First-principles data

Pd4Cu5 (Immm); HSE06; computed band gap: 0.00 eV
NbRu7 (Fm-3m); r²SCAN; density ρ: 11.82 g cm⁻³; mean nearest-neighbour distance: 2.709 Å; a: 7.663 Å; average distance from the Nb site to its 12 nearest neighbors: 2.709 Å
AgAuCu4 (C2/m, No. 12); r2SCAN-L; average DOS within approximately ±0.4 eV of the Fermi level: 0.278 states/eV per atom
R-niobia; vdW-DF3-opt1; orientationally averaged effective hole mass (harmonic average): 1.915 m0